DFT results

MACE-MPA-0 (machine-learned potential) predicts that ordered Mg0.5Zn0.5O (space group R-3m) has an energy relative to the C2/m order of 0.092 meV/atom.

PBEsol predicts that ordered KCl0.5Br0.5 (space group R-3m) has an energy relative to the C2/m order of -1.503 meV/atom.

PET-OMAD-S (machine-learned potential) predicts that PtSSe (space group P-1) (P-1 order with 54% unlike pairs) (remark: doubtful: it includes the strain energy of another functional's geometry) has an energy relative to the C2/m order of 1.865 meV/atom.

PBE predicts that Pb2ScTaS6 (space group Pmma) has an energy relative to the C2/m order of 12.55 meV/atom and a hole mass (harmonic mean over directions) of 0.891 m_e.

PBE gives N2ScY (space group Cm) (remark: doubtful: it includes the strain energy of another functional's geometry) an energy relative to the C2/m order of -10.06 meV/atom.

WC gives ordered Sc0.5In0.5N (space group P-1) an energy relative to the C2/m order of 1.192 meV/atom.

PBE predicts that Al2Ga2N5Sc (space group Cm) has an energy relative to the C2/m order of -2.907 meV/atom.

PBE0+D3(BJ)-ATM gives In2N5Sc2Y (space group P-1) (remark: doubtful: it includes the strain energy of another functional's geometry) an energy relative to the C2/m order of 9.895 meV/atom.